First-principles data

At the r2SCAN level, TiRu2IrAl2 in Cmmm, no. 65 (remark: without LO-TO splitting) shows a highest zone-center phonon of 363 cm-1.

At the r2SCAN+D3(BJ) level, tetragonal KN3 (ε_[100] = -2%, uniaxial) shows an energy relative to the unstrained cell of 1.090 meV/atom and a uniaxial stress, positive in tension of -0.930 GPa.